First-principles data

PBEsol gives Mg2InSc3Cu6 (No. 71) a formation energy of -0.2 eV/atom.

r2SCAN+D4 predicts that In2Bi2Te5 (No. 164) has a formation energy of -0.3 eV/atom.

PBEsol+D3(BJ) predicts that BaGeP (P-6m2) has a formation energy of -0.7 eV/atom.

PBEsol predicts that Cs3Rb5S4 (No. 6) has a formation energy of -1.0 eV/atom.

r2SCAN+D3(BJ) gives Be2Cd2Se3S (No. 8) a formation energy of -0.8 eV/atom.

PBEsol gives Cd3ZnS2Te2 (No. 160) a formation energy of -0.5 eV/atom.

vdW-DF3-opt2 gives TiPt2S3Se3 (P3m1) a formation energy of -0.7 eV/atom.

r2SCAN+D3(BJ) gives BiGa3Se6 (No. 6) a formation energy of -0.5 eV/atom.

r2SCAN gives Zn3SSe2 (I-4m2) a formation energy of -0.9 eV/atom.

PET-OMAD-S+D3(BJ) (machine-learned potential) gives NaLiHgSiSe4 (No. 82) a formation energy of -0.6 eV/atom.

r2SCAN predicts that CaSc2PdPt (No. 63) has a formation energy of -0.9 eV/atom.

rVV10 gives CuC2N2S2 (C2/m) a formation energy of 0.2 eV/atom.